Simulation summary

| Compound | Symmetry | Method | Remark | Hole mass (harmonic mean over directions) [m_e] |
|---|---|---|---|---|
| YHOSe | P21/m | DFT (PBEsol) | doubtful | 0.795 |
| Bi4Te4SO | P2/m | HSE06+D3(BJ) | - | 0.090 |
| CsI2F | P4/mmm | r²SCAN+rVV10 | - | 1.209 |
| LiMnCl3 | R-3 | DFT-LDA | doubtful | 2.136 |
| sodium mercury gallium oxide NaHg2GaO4 | I-42m | HSE06 hybrid DFT | - | 0.638 |
| magnesium cadmium zinc telluride MgCd2ZnTe4 | Cm | HSE06 hybrid DFT | - | 0.309 |
| SnSiO4 | P63mc | DFT (PBEsol) | doubtful | 2.762 |
| Ga2Ti2O7 | P21/c | GAM | - | 1.784 |